Computed values

## Si(100)-(2×1), with one Cl on each dimer atom, etch step (*Si)2(*SiCl)Si• + CF4(g) → (*Si)2(*SiCl)SiF + CF3(g) (the dangling bond taking F from CF4), 1.18 nm² cell
RPBE//r2SCAN+rVV10 results
remark: not checked against measurements
pre-reaction adsorption energy (negative = favorable): 0.08 eV
overall reaction energy (isolated reactants to isolated products): -0.23 eV
energy of the adsorbed products relative to the separated reactants: -0.11 eV
desorption energy of the gas-phase product: -0.12 eV

## amorphous SiO$_2$ with a surface OH concentration of 4.1 per nm², reaction O-H* + SiMe3(NHSiMe3) → O-SiMe3* + SiMe3(NH2) (first ligand exchange), 1.45 nm² cell
ωB97M-V//r2SCAN+rVV10 with a CCSD(T) cluster correction results
remark: not checked against measurements; one patch of a glass that a learned potential made
adsorption energy prior to reaction, negative for binding: -1.05 eV
reaction energy ΔE, separated reactants → separated products: -0.80 eV
reaction energy ΔE, separated reactants → adsorbed products (before desorption): -1.49 eV
E$_{des}$ of the gaseous product: 0.69 eV